gas-phase dissociative ionization e⁻ + Mg(SMe)2 → Mg(SMe) + SMe⁺ (rearranged) + 2 e⁻; ωB97M-V//ωB97X-D3(BJ) (remark: not checked against measurements); thermochemical threshold at 0 K 11.10 eV
gas-phase ion-pair formation e⁻ + SbMe2(tBu) → SbMe2⁻ + tBu⁺ + e⁻; r2SCAN-D4//ωB97X-D3(BJ) (remark: not checked against measurements); thermochemical threshold at 0 K 7.87 eV
gas-phase dissociative ionization e⁻ + ZnMe(OAc) → ZnMe + OAc⁺ (rearranged) + 2 e⁻; CCSD(T)//ωB97X-D3(BJ) (remark: not checked against measurements); thermochemical threshold at 0 K 12.45 eV
gas-phase dissociative ionization e⁻ + Hf(NMe2)3(OSiH3) → Hf(NMe2)3⁺ + SiH3O + 2 e⁻; r2SCAN-D4//ωB97X-D3(BJ) (remark: not checked against measurements); thermochemical threshold at 0 K 11.21 eV